formula, space group, system, functional, remark, result
PbB2ZrO6, R-3, "lead-site bismuth, sublattice concentration 1/7", TM, -, total spin moment per cell 0.998 μ_B; maximum spin magnetic moment on a single atom 0.431 μ_B
Sc3In2AlN6, Pmm2, "neutral indium vacancy (site 1 of 2), 48 atoms per supercell", BEEF-vdW, "doubtful: the moment doesn't fit the electron count, so bands are partly filled on this k-mesh", total spin moment per cell 1.167 μ_B; maximum spin magnetic moment on a single atom 0.083 μ_B
Ba2LaTaO6, R-3, "Mn substituting for Ta, 1 in 4", PBEsol, -, total spin moment per cell 2 μ_B; maximum spin magnetic moment on a single atom 1.846 μ_B
Ba3PtO4, I4/mmm, "neutral platinum vacancy, 32 atoms per supercell", LDA, doubtful, total spin moment per cell 0.417 μ_B; maximum spin magnetic moment on a single atom 0.365 μ_B
ZrPd2O6, P-31m, "palladium-site silver, sublattice concentration 1/6", r2SCAN, -, total spin moment per cell 1 μ_B; maximum spin magnetic moment on a single atom 0.403 μ_B
CaCoAsO4F, C2/c, "neutral calcium vacancy, 32 atoms per supercell", PBEsol, -, total spin moment per cell 14 μ_B; maximum spin magnetic moment on a single atom 2.776 μ_B
potassium tribromide, R-3m, "bromine-site selenium (2-fold site), sublattice concentration 1/24", LDA, -, total spin moment per cell 1 μ_B; maximum spin magnetic moment on a single atom 0.862 μ_B
Mg2SnSiN4, P21, "neutral Mg vacancy (site 2 of 2), 32-atom cell", revTPSS, -, total spin moment per cell 2 μ_B; maximum spin magnetic moment on a single atom 0.465 μ_B
CsLi2Sb, Pmmn, "neutral antimony vacancy, 32 atoms per supercell", r2SCAN, -, total spin moment per cell 1 μ_B; maximum spin magnetic moment on a single atom 0.035 μ_B
wolframite-type magnesium molybdate, P2/c, "molybdenum-site iron, sublattice concentration 1/4", MS0, -, total spin moment per cell 2 μ_B; maximum spin magnetic moment on a single atom 1.803 μ_B
thortveitite-type scandium disilicate, -, "scandium-site palladium, 16.7% Pd doping", r²SCAN+rVV10, -, total spin moment per cell 1 μ_B; maximum spin magnetic moment on a single atom 0.646 μ_B
In6AlP7, C2, "indium-site lead (site 3 of 3), sublattice concentration 1/12", PBEsol, doubtful: it relaxed to a cell whose proportions differ from the given one's by over 8%, total spin moment per cell 0.906 μ_B; maximum spin magnetic moment on a single atom 0.105 μ_B
Cs5HF4, I4/m, "neutral H interstitial, 30-atom cell", PBEsol, -, total spin moment per cell 1 μ_B; maximum spin magnetic moment on a single atom 0.031 μ_B
Ba2BiNbO6, R3, "neutral Nb-on-Ba antisite (site 1 of 2), 30-atom cell", r2SCAN, doubtful, total spin moment per cell 0.500 μ_B; maximum spin magnetic moment on a single atom 0.138 μ_B
SiO2, Ibam, "Cu substituting for Si (site 1 of 2), 1 in 12", r²SCAN+D3(BJ)-ATM, -, total spin moment per cell 3 μ_B; maximum spin magnetic moment on a single atom 1.146 μ_B
Zn2TiO4, Imma, "neutral Zn vacancy (4-fold site), 28-atom cell", r2SCAN, -, total spin moment per cell 2.001 μ_B; maximum spin magnetic moment on a single atom 0.199 μ_B
Zn3PBrI2, Pm, "neutral iodine vacancy (2-fold site), 28 atoms per supercell", r²SCAN+D3(BJ)-ATM, -, total spin moment per cell 1 μ_B; maximum spin magnetic moment on a single atom 0.228 μ_B
tetragonal strontium molybdate, -, "oxygen-site hydrogen, 6.25% H doping", r²SCAN+D3(BJ)-ATM, -, total spin moment per cell 1 μ_B
PbFe2HfO6, Amm2, "oxygen-site hydrogen (next to 1 Fe and 1 Hf), 16.7% H doping", r2SCAN, not the ground state, total spin moment per cell 9 μ_B; maximum spin magnetic moment on a single atom 3.798 μ_B
Rb3AuSn4, Pmmn, "gold-site nickel, sublattice concentration 1/4", r²SCAN+rVV10, -, total spin moment per cell 1 μ_B; maximum spin magnetic moment on a single atom 0.503 μ_B
ZnO, R3m, "neutral Zn vacancy (site 1 of 4), 32-atom cell", r²SCAN+D3(BJ)-ATM, "doubtful: the moment doesn't fit the electron count, so bands are partly filled on this k-mesh", total spin moment per cell 1.756 μ_B; maximum spin magnetic moment on a single atom 0.403 μ_B
WPt9Cu2, P4/mmm, "copper-site nickel, sublattice concentration 1/8", r2SCAN, doubtful: two programs disagree under PBEsol, total spin moment per cell 1.914 μ_B; maximum spin magnetic moment on a single atom 1.207 μ_B
melilite-type K2CoV2O7, -, "neutral copper in an interstitial position, 24 atoms per supercell", r2SCAN, -, total spin moment per cell 7 μ_B; maximum spin magnetic moment on a single atom 2.499 μ_B
6H-silicon carbide, -, "silicon-site gold (site 3 of 3), sublattice concentration 1/24", r²SCAN+rVV10, -, total spin moment per cell 1 μ_B; maximum spin magnetic moment on a single atom 0.184 μ_B
LaPS, Pnma, "phosphorus-site germanium, sublattice concentration 1/8", GAM, "doubtful: the moment doesn't fit the electron count, so bands are partly filled on this k-mesh", total spin moment per cell 0.638 μ_B; maximum spin magnetic moment on a single atom 0.111 μ_B
zinc orthovanadate, Cmce, "vanadium-site germanium, sublattice concentration 1/4", PBEsol, "doubtful: the moment doesn't fit the electron count, so bands are partly filled on this k-mesh", total spin moment per cell 0.784 μ_B; maximum spin magnetic moment on a single atom 0.099 μ_B
stannite Cu2ZnGeSe4, I-42m, "Co substituting for Cu, 1 in 8", vdW-DF2, "doubtful: the moment doesn't fit the electron count, so bands are partly filled on this k-mesh", total spin moment per cell 2.37 μ_B; maximum spin magnetic moment on a single atom 1.871 μ_B
wurtzite ZnS, P63mc, "Ir substituting for Zn, 1 in 18", optB86b-vdW, -, total spin moment per cell 3 μ_B; maximum spin magnetic moment on a single atom 1.609 μ_B
BaTi2HfO6, Pmn21, "barium-site yttrium, sublattice concentration 1/4", r²SCAN+D3(BJ)-ATM, -, total spin moment per cell 9 μ_B; maximum spin magnetic moment on a single atom 0.815 μ_B
RuAl2, I4/mmm, "aluminum-site vanadium, sublattice concentration 1/18", PBEsol, "doubtful: the moment doesn't fit the electron count, so bands are partly filled on this k-mesh", total spin moment per cell 2.296 μ_B; maximum spin magnetic moment on a single atom 1.341 μ_B
Cu2MnGaSe4, I-42m, "neutral antisite copper on the manganese sublattice, 32 atoms per supercell", HSE06, -, total spin moment per cell 10 μ_B; maximum spin magnetic moment on a single atom 4.316 μ_B
CaMn2As2, P-3m1, "arsenic-site phosphorus, sublattice concentration 1/12", r2SCAN, -, total spin moment per cell 0.000 μ_B; maximum spin magnetic moment on a single atom 4.176 μ_B